Simulation summary

Q: What does HSE06 hybrid DFT give for Li₂ZnGeTe₄ in I4̄?
A: The cell volume per atom is 29.9 Å³/atom.

Task: estimate the PET-OMat-S (machine-learned potential) result for HfWTi₂C₄ in Pmmm.
Answer: E_f -0.70 eV atom⁻¹

Q: What does PET-OMAD-S (machine-learned potential) give for Cu₂GeTe₃ in Imm2?
A: The VRH shear modulus G is 19.23 GPa, the E_VRH is 51.71 GPa, the polycrystalline Poisson's ratio ν (Hill average) is 0.344, the aggregate compressional wave velocity V_P is 3.640 km/s, the polycrystalline transverse sound velocity is 1.774 km/s and the θ_D^el is 199.3 K.

Task: estimate the GFN1-xTB (tight binding) result for InAl₃P₂SbAs in Amm2 (P = 1.5 GPa) (remark: without LO-TO splitting).
Answer: top zone-centre optical mode 423 1/cm

Q: What does PBEsol+D3(BJ) give for AuAlF₆ in R3̄ (remark: doubtful: a missing or small moment may come from starting with too little spin, or none)?
A: The DOS within ~0.2 eV of E_F is 1.274 states/eV per atom.

Task: estimate the MN15 result for CsRbLi₄BiSb in Pmm2 (P = 4 GPa).
Answer: theoretical lowest direct bandgap 2.246 eV

Q: What does r2SCAN meta-GGA give for In₃GaTe₄ in Cmcm?
A: The E_f is -0.37 eV atom⁻¹.

Q: What does PET-OMAD-S (machine-learned potential) give for CdZnSeTe in R3m?
A: The cell volume per atom is 28.0 Å³/atom.

Task: estimate the GGA-PBEsol result for AgCuAl3 in I4mm.
Answer: DOS within ~0.2 eV of E_F 0.341 states/eV per atom

Task: estimate the GGA-PBEsol result for Zr₃N₂ in R3̄m.
Answer: lowest q = 0 optical phonon frequency ν_opt (minus sign if imaginary) 94.14 1/cm

Task: estimate the r2SCAN meta-GGA result for Ta₇In in Fm3̄m.
Answer: E_f 0.16 eV atom⁻¹

Q: What does r2SCAN meta-GGA give for ScTiP in P4/nmm?
A: The E_f is -1.26 eV atom⁻¹.

Task: estimate the MS-B86bl result for PrRuSi in P4/nmm (remark: doubtful: it includes the strain energy of another functional's geometry).
Answer: E_f -0.67 eV atom⁻¹

Q: What does GGA-PBEsol give for YMoN₃ in Cmcm (remark: doubtful)?
A: The hole effective mass (harmonic mean over directions) is 0.663 m₀.

Q: What does PBEsol+D3(BJ) give for GaAl₃AsSb₃ in P3m1 (uniaxial [0001] strain of -1.2%)?
A: The cell volume per atom is 26.5 Å³/atom.

Task: estimate the r2SCAN meta-GGA result for Cs₂SrCd₂S₄ in C2/m.
Answer: m_e* 0.31 m₀